crystal  space group  method  ratio of the highest to the middle plasma frequency
NiNa$_{3}$Ge$_{3}$  Cmcm, orthorhombic  derived from a sum over the Fermi surface (r2SCAN on LDA's structure, without spin-orbit coupling)  4.4